Simulation summary

Calculations on neutral antisite C on the Si sublattice (site 3 of 4) in ordered Sn0.2Si0.8C (R3m, #160) (pure-element reservoirs, 40-atom supercell) with MACE-MPA-0 (machine-learned potential) yield a formation energy E_f of 4.16 eV. Calculations on Pb7S6Se (R-3m) with WC (remark: doubtful: it includes the strain energy of another functional's geometry) yield a formation energy from the elements of -0.55 eV atom⁻¹. In the lab, undoped SiC (15R, R3m) shows a band gap of 3.0 eV (indirect). Calculations on Ge at the C position (site 1 of 5) in 15R-SiC (R3m, #160) (1 out of 20) with B3LYP yield a calculated widest DOS gap near the Fermi level EF of 1.534 eV and a calculated energy of the lowest unoccupied state relative to the highest occupied state of 1.534 eV. With PBE+D3(BJ), we obtain for MoSeTe (Pmn2_1, #31) an average DOS within approximately ±0.4 eV of the Fermi level of 0.350 states/eV per atom. Calculations on the (11-20) surface of BiRh2Zr2Sb (R3m, #160) (slab thickness = 4.5 Å) with revPBE yield an EA of 3.60 eV. With DFT (r2SCAN), we obtain for wurtzite LiBr (remark: doubtful) a lattice parameter a of 4.146 Å. With PW91, we obtain for the (11-20) surface of ordered Zn0.5Hg0.5S0.5Se0.5 (R3m, #160) (slab thickness = 6.1 Å) an ionization potential (IP) of 5.69 eV. Calculations on the (100) surface of In2Ba4S5Te2 (P4/mbm, #127) (slab thickness = 4.2 Å) with DFT-PBE yield an ionization potential (IP) of 4.56 eV. With PBE+D3(BJ), we obtain for the (100) surface of Zn3SSe2 (Cmc2_1, #36) (slab thickness = 17.6 Å) (remark: doubtful: it includes the strain energy of another functional's geometry) a surface energy γ of 0.60 J m-2. With DFT-PBE, we obtain for a neutral Ge monovacancy (site 1 of 3) in SnGe3Si8 (P3m1, #156) (pure-element reservoirs, 36-atom supercell) (remark: doubtful) a formation energy E_f of 3.13 eV. With DFT (LDA), we obtain for Zn2CdMn3Te6 (P312) (remark: not the ground state) an average DOS within approximately ±0.4 eV of the Fermi level of 0.568 states/eV per atom, a spin polarisation in the vicinity of the Fermi level of -10.31 % and a maximum site-projected spin moment of 3.862 Bohr magnetons. With DFT (LDA), we obtain for the (010) surface of ZnPd4Mn (P2_1/m, #11) (slab thickness = 4.1 Å) (remark: not the ground state; doubtful) a spin polarisation in the vicinity of the Fermi level of -3.27 %.